With r²SCAN+rVV10 on rescaled PBEsol geometries, we obtain for the type A step (close-packed edge, {100}-type riser) between (111) terraces of ScAl3 (L12 structure, unreconstructed, one layer high, from the vicinal (112) surface with terraces 6.7 Å wide, lowest-energy edge termination in PBEsol at midway chemical potentials, whose least coordinated atom is Sc with 7 neighbours, with 0.33 more Sc atoms per period than the crystal and its terraces would have) (remark: such dipoles came out smaller than the few measured ones) a step dipole moment per period (positive if it lowers the work function) of 0.534 D.

With DFT-PBEsol, we obtain for layered hexagonal Al0.67Sc0.33N doped with 16.7 cat% La, held flat (film constrained in plane to the (0001) net of the wurtzite phase, equibiaxial strain 0%, alloy modeled by one Al24Sc16La8N48 SQS) (remark: not checked against measurements) a lattice constant a of 3.419 Å and a lattice constant c of 4.745 Å.

With RPBE//rev-vdW-DF2, we obtain for breakdown of H2 already adsorbed on mixed aluminum/nickel-terminated NiAl(110) into 2 adsorbed hydrogen atoms (remark: not checked against measurements) a reaction energy (each species adsorbed separately) of -0.36 eV.

With DFT-r2SCAN, we obtain for H_i in amorphous InGaZnO4 generated with a cooling rate of 270 K/ps (-1 charge state, hydroxyl O coordinated to Ga (1.91 Å), In (2.24 Å) and Zn (2.33 Å), H 1.98 Å from its second-nearest O) (remark: a learned potential made the glass; this method's wavenumbers just missed their lab check) a harmonic O-H stretch wavenumber of 3570 cm-1, a O-H bond length of 0.973 Å and a Bader charge of H of 0.60 e.